When Zr–Al–B metallic glass (61 at.% Zr, 20 at.% Al and 19 at.% B) is calculated with r2SCAN (remark: a learned potential made the glass), the mass density is 5.642 g cm⁻³, the mean coordination number ⟨r⟩ is 11.62, the mean bond length is 2.952 Å and the energy of formation is -0.265 eV atom⁻¹.